Simulation summary

HSE06 gives InAl₅₃N₅₄ in R3 a calculated E_gap of 5.38 eV.
HSE06 predicts that Al₂BiP in I-42d has a calculated E_gap of 1.45 eV.